Simulation summary

When a (001)-oriented film of ScIrAl₂ (~14 Å thick, indexed on the ordered crystal's axes, outermost Al replaced by Tl) is calculated with DFT (r2SCAN), the theoretical VBM–CBM gap is 0.00 eV.